Simulation summary

With ωB97X-D3(BJ), we obtain for the gas-phase reaction Hf(N(CH3)2)3Cp + cyclo[CH2SiH2CH2SiH2] → Hf(CH2SiH2CH2SiH2(cyclo[CHCHCHCHCH]))(N(CH3)2)3 (second reactant: a molecular model of a carbosilane ring of two Si; surface modeled: a low-k organosilicate) a d(Hf–C) of the broken bond in the product of 5.39 Å, a Mayer's bond order for the ruptured hafnium-carbon bond in the reaction product of 0.00, a Hf–C internuclear separation for the product's new bond of 2.26 Å, a Mayer bond order (MBO) of the newly formed Hf–C bond in the product of 0.93, a Si–C internuclear separation for the product's new bond of 1.91 Å and a Mayer bond order (MBO) of the newly formed Si–C bond in the product of 0.90.